Crystal & Method & Remark & Barrier height ΦBn [eV] & Barrier height ΦBp [eV] \\
\hline
monolayer InSe on Td-WTe2 & r²SCAN+rVV10 with HSE06 band edges & this method failed a lab check: a barrier's change between two contacts, against spectra & 0.579 & 1.833 \\